First-principles data

Calculations on Ru-for-Si substitutional defect at the coincidence heterointerface between C54 TiSi2(001) and bcc Ta(110) (substituting for Si 2.3 Å from the interface plane, one solute atom per 1.18 nm², matched at 6:15 surface cells, rotated by 10.7°, Ta strained by 1.6% and 0.2%, with a the shortest axis and c the longest) with r2SCAN meta-GGA (remark: not checked against measurements; an idealized interface, with no sites tried inside the Ta; the solute relaxes over 1 Å off that site) yield a bulk-to-segregation-site energy difference for the solute, substitutional in bulk TiSi2 as reference (negative = exothermic segregation) of -2.04 eV.

With r2SCAN meta-GGA, we obtain for Sn on the Si site at the (131) twin boundary in C54 TiSi2 (in place of one silicon atom 2.7 Å off the boundary plane, one impurity atom per 0.73 nm², indexed with a < b < c) (remark: not checked against measurements) a bulk-to-segregation-site energy difference for the solute, substitutional in bulk TiSi2 as reference (negative = exothermic segregation) of 0.05 eV.

Calculations on P-for-Si substitutional defect at the coincidence heterointerface between C54 TiSi2(001) and Ti-terminated TiN(111) (substitution for Si, distance to interface plane 1.1 Å, 1 solute/1.38 nm², 7:19 surface cells, twisted by 4.2°, TiN strained by -3.1% and -3.6% in plane, shortest axis a and longest c) with r2SCAN meta-GGA (remark: not checked against measurements; an idealized interface, with no sites tried inside the TiN; may not be fully relaxed; the host has moments that may be an artifact; the interface was relaxed in a higher electronic state) yield a bulk-to-segregation-site energy difference for the solute, substitutional in bulk TiSi2 as reference (negative = exothermic segregation) of -0.24 eV.

With r2SCAN+rVV10, we obtain for Ru substituting for Si at the coincidence interface of C54 TiSi2(001) with two sheets of graphene (1 solute per 0.59 nm², 1:4 surface-cell match, 0.1° rotation, graphene strained -2.8% and -3.4%, a < b < c setting) (remark: not checked against measurements; an idealized interface, with no sites tried inside the graphene) an E_seg at the most stable segregation site, relative to a substitutional site in bulk TiSi2 (negative if bound) of -2.60 eV.

With r2SCAN meta-GGA, we obtain for Co substituting for Si at the coherent interface of C54 TiSi2(001) with O-terminated α-quartz SiO2(0001) (one solute atom per 0.59 nm², matched at 1:1 surface cells, rotated by 0.1°, SiO2 strained by -2.9% and -3.4%, with a the shortest axis and c the longest) (remark: not checked against measurements; an idealized interface, with no sites tried inside the SiO2) an E_seg at the most stable segregation site, relative to a substitutional site in bulk TiSi2 (negative if bound) of -1.63 eV.

Calculations on Al_Ti at the coincidence-site interface between C54 TiSi2(001) and wz-AlN(000-1) terminated by N (1 solute per 0.79 nm², 4:9 surface-cell coincidence, twist 0.1°, AlN strain 2.5% and 1.9%, axes set so that a < b < c) with DFT (PBEsol) (remark: not checked against measurements; an idealized interface, with no sites tried inside the AlN) yield an E_seg at the most stable segregation site, relative to a substitutional site in bulk TiSi2 (negative if bound) of -2.05 eV.